When InAlPAs (Pmm2, no. 25) (-4.5% (001) biaxial strain, out-of-plane dimension fixed) is calculated with PBEsol, the average nearest-neighbour interatomic distance is 2.376 Å, the minimum distance from P to its nearest neighbors is 2.324 Å and the maximum first-shell P–neighbour separation r_max is 2.470 Å.

When TaGe2 (Pnma) (on the lattice of MoGe2) is calculated with PBE, the average nearest-neighbour interatomic distance is 2.589 Å and the average nearest-neighbor distance at the 9-coordinate Ta site is 2.693 Å.